First-principles data

* HfO2 (space group Pca21), interstitial H next to interstitial O, in its lowest form at each charge: DD-r2SCAN (remark: not checked against measurements) (+1/-1) defect level above the top of the valence band 2.33 eV, dε(+1/-1)/dP, referenced to the VBM 4 meV/GPa, shift per unit pressure of the (+1/-1) trap depth measured from the conduction band edge, E_C − E_T 7 meV/GPa
* 4H-SiC (space group P63mc), S on C's site, on the hexagonal site of C, net spin 1 μB at charge +1 and 0 μB at charge 0: HISS (remark: this method missed its lab check) (+1/0) defect level above the top of the valence band 3.18 eV, donor ionization energy (+1/0) 0.50 eV; vs observed: SiC (4H, P63mc): defect level below the conduction band = 275 meV (for S, donor, hexagonal site (assignment uncertain), Hall effect), defect level below the conduction band = 410 meV (for S, donor, cubic site (assignment uncertain), Hall effect)
* α-silicon nitride, substitutional arsenic on the silicon site, 6c site, 4-fold coordinated by nitrogen, average site–N distance 1.74 Å: G₀W₀@r2SCAN + r2SCAN relaxation energies (remark: the host's gap may be too narrow; not converged with the cell's size; not checked against measurements) (+1/-1) defect level above the top of the valence band 3.72 eV
* ZnSe (zinc selenide), substitutional silicon on the zinc site: G₀W₀@r2SCAN + r2SCAN relaxation energies (remark: a charge may not be stable; the host's gap may be too narrow; not converged with the cell's size; not checked against measurements) (+2/+1) defect level above the top of the valence band 1.99 eV, (+1/0) defect level above the top of the valence band 1.97 eV
* hexagonal lanthanum oxide, substitutional manganese on the lanthanum site, total magnetic moment 2 μB for q = +2 and 3 μB for q = +1: r²SCAN (remark: one charge is never the lowest (negative U); this method missed its lab check) (+2/+1) defect level above the top of the valence band 1.26 eV, (+2/+1) defect level below the bottom of the conduction band 2.97 eV
* 2H-molybdenum disulfide (space group P63/mmc), substitutional rhenium on the molybdenum site: r2SCAN+rVV10 with HSE06 band edges (remark: spin-orbit coupling matters here, and is left out; less sure for a partly filled d or f shell; a charge may not be stable) acceptor ionization energy (0/-1) 1.46 eV, (0/-1) defect level below the bottom of the conduction band 0.01 eV
* interstitial C inside the layer in free-standing monolayer 2H-MoSe2: HSE06 (remark: such values missed their lab check) (+2/+1) defect level above the top of the valence band -0.32 eV, (+2/+1) defect level below the bottom of the conduction band 2.29 eV, absolute (+2/+1) transition level (vacuum level = 0) -6.04 eV
* O interstitial defect in amorphous InGaZnO4, at a site where it rests at charge 0 as a peroxide ion, with O bonded to Ga at 1.86 Å, and O bonded to Zn at 2.01 Å, In at 2.15 Å: r²SCAN (remark: a learned potential made the glass; not checked against measurements, and a related check on crystals missed; one site in one model) (0/-2) defect level above the top of the valence band 0.66 eV
* α-quartz silica, substitutional bromine on the oxygen site, total magnetic moment 0 μB for q = +1 and 1 μB for q = 0: DD-r2SCAN (+1/0) defect level above the top of the valence band 7.16 eV, donor ionization energy (+1/0) 3.42 eV
* rutile titanium dioxide (space group P42/mnm), phosphorus at an interstitial site: DD-RSH-CAM (remark: a lower state may be missing; an unsure finite-size correction; this method missed its lab check) (+5/+4) defect level above the top of the valence band 3.80 eV, (+5/+4) defect level below the bottom of the conduction band 0.28 eV
* alpha-alumina, vacant aluminum site next to hydrogen at an interstitial site, minimum-energy configuration at every charge state: HSE06 (remark: the spin is unsure; not checked against measurements) acceptor ionization energy (0/-1) 1.37 eV, dε(0/-1)/dP, referenced to the VBM 1 meV/GPa, shift per unit pressure of the (0/-1) trap depth measured from the conduction band edge, E_C − E_T 50 meV/GPa
* monoclinic ZrO2 (space group P21/c), N on O's site next to interstitial H, in its lowest form at each charge: HSE06 (remark: not checked against measurements) (+2/0) defect level above the top of the valence band 1.76 eV, dε(+2/0)/dP, referenced to the VBM -7 meV/GPa, shift per unit pressure of the (+2/0) trap depth measured from the conduction band edge, E_C − E_T 3 meV/GPa